DFT results

Compound & Space group & Theory & Distance from rubidium to the furthest atom in its first coordination sphere [Å] \\
\hline
NiRb$_{2}$Te$_{2}$ & Immm & GGA-PBE & 4.675 \\